With GGA-PBEsol, we obtain for a (110)-oriented surface of Cl3 K2 Rb1 (I4/mmm) (9.5 Å film) an average nearest-neighbor distance of 3.123 Å, a slab thickness between the outermost nuclei of 6.520 Å and a shortest interatomic distance of 3.083 Å.